DFT-r2SCAN predicts that Y4NiGe8 (space group Pmm2) has a formation energy of -0.69 eV/atom.

DFT-r2SCAN predicts that GaFe$_3$Si$_2$ (space group P6/mmm) has a formation energy of -0.21 eV/atom.